Computed values

Crystal	Symmetry	System	Method	Remark	Result	measured
Se4Te2Zr3	P3m1	-	rVV10	-	D(E) averaged from about 0.2 eV below to about 0.2 eV above E_F 0.187 states/eV per atom	-
RhPt	R-3m	+3.38% shear strain between [0001] and [11-20]	WC	-	D(E) averaged from about 0.2 eV below to about 0.2 eV above E_F 1.679 states/eV per atom; avg. Fermi velocity v_F 4.329 10⁵ m/s	-
CuO	P4_2/mmc	-	TPSS	-	D(E) averaged from about 0.2 eV below to about 0.2 eV above E_F 0.545 states/eV per atom; avg. Fermi velocity v_F 3.049 10⁵ m/s	-
CoNi2PtSi4	Pm	+1.2% biaxial strain parallel to (001)	rSCAN	-	D(E) averaged from about 0.2 eV below to about 0.2 eV above E_F 0.271 states/eV per atom	-
MgNi2Zn	Fm-3m	-	LDA	-	D(E) averaged from about 0.2 eV below to about 0.2 eV above E_F 0.553 states/eV per atom; avg. Fermi velocity v_F 4.702 10⁵ m/s	-
beta-Ge2Mo	I4/mmm	+1% biaxial strain parallel to (001)	LDA	-	D(E) averaged from about 0.2 eV below to about 0.2 eV above E_F 0.238 states/eV per atom; avg. Fermi velocity v_F 3.907 10⁵ m/s	-
AuHg	P63/mmc	-	PBEsol	-	D(E) averaged from about 0.2 eV below to about 0.2 eV above E_F 0.242 states/eV per atom; avg. Fermi velocity v_F 11.59 10⁵ m/s; elastic modulus C11 84.33 GPa; elastic modulus C12 85.33 GPa; elastic modulus C13 65.22 GPa; elastic modulus C33 198.1 GPa	-
Li2FeTe2	P-4m2	-1% biaxial strain in the (001) plane	PBEsol	not the ground state	D(E) averaged from about 0.2 eV below to about 0.2 eV above E_F 0.900 states/eV per atom; DOS spin polarization near E_F -81.28 %; largest single-site spin moment (m_max) 3.198 μB; strain energy E_s 0.679 meV/atom; ⟨σ_∥⟩ (tension positive) -0.405 GPa	-
SSeTi	-	free-standing 2D crystal	optB88-vdW	-	D(E) averaged from about 0.2 eV below to about 0.2 eV above E_F 0.253 states/eV per atom	-
BaBiHg	P6_3/mmc	at 1 GPa	PBEsol	-	D(E) averaged from about 0.2 eV below to about 0.2 eV above E_F 0.486 states/eV per atom	-
N5Ti4V	R-3m	+2.25% biaxial strain in (11-20), no Poisson relaxation	LDA	-	D(E) averaged from about 0.2 eV below to about 0.2 eV above E_F 0.496 states/eV per atom	-
CoNiO2	R-3m	-	PBE	doubtful	D(E) averaged from about 0.2 eV below to about 0.2 eV above E_F 0.324 states/eV per atom	-
HgZn2Se3	Immm	at 7.5 GPa	vdW-DF-cx	-	D(E) averaged from about 0.2 eV below to about 0.2 eV above E_F 0.352 states/eV per atom	-
simple cubic Si	-	-	WC	-	D(E) averaged from about 0.2 eV below to about 0.2 eV above E_F 0.428 states/eV per atom	-
NiCu3	Cmmm	-	LDA	-	D(E) averaged from about 0.2 eV below to about 0.2 eV above E_F 0.501 states/eV per atom; avg. Fermi velocity v_F 4.965 10⁵ m/s	-
MnCoNi6	Pmm2	-1% uniaxial strain along [010]	PBEsol	-	D(E) averaged from about 0.2 eV below to about 0.2 eV above E_F 1.194 states/eV per atom; DOS spin polarization near E_F -53.97 %; largest single-site spin moment (m_max) 3.004 μB; strain energy E_s 0.914 meV/atom; uniaxial normal stress (compression negative) -2.848 GPa	-
Au2In	P6_3/mmc	-	PBEsol	-	D(E) averaged from about 0.2 eV below to about 0.2 eV above E_F 0.245 states/eV per atom	-
Nb2Se3	P21/m	-1.2% uniaxial strain along [100]	r²SCAN	-	D(E) averaged from about 0.2 eV below to about 0.2 eV above E_F 0.470 states/eV per atom	-
TiIrSi2	P21/m	-	TPSS	-	D(E) averaged from about 0.2 eV below to about 0.2 eV above E_F 0.526 states/eV per atom	-
Ag4CuAl5	P-6m2	-1.5% uniaxial strain along [0001]	LDA	-	D(E) averaged from about 0.2 eV below to about 0.2 eV above E_F 0.270 states/eV per atom	-
FePd	P-6m2	-	revTPSS	-	D(E) averaged from about 0.2 eV below to about 0.2 eV above E_F 0.917 states/eV per atom; avg. Fermi velocity v_F 3.421 10⁵ m/s; DOS spin polarization near E_F -70.07 %; largest single-site spin moment (m_max) 2.865 μB	FePd (CuAuI type, P4/mmm): ordered moment = 2.85 μB (for Fe)
TaWMo2P4	Cm	-1% biaxial strain in the (100) plane	PBE	-	D(E) averaged from about 0.2 eV below to about 0.2 eV above E_F 0.492 states/eV per atom; strain energy E_s 4.587 meV/atom; ⟨σ_∥⟩ (tension positive) -4.926 GPa	-
PtPd2NiSi2	P3m1	-	r²SCAN	-	D(E) averaged from about 0.2 eV below to about 0.2 eV above E_F 0.334 states/eV per atom	-
C2Cd2Mo	Imm2	-	PBE	-	D(E) averaged from about 0.2 eV below to about 0.2 eV above E_F 0.267 states/eV per atom	-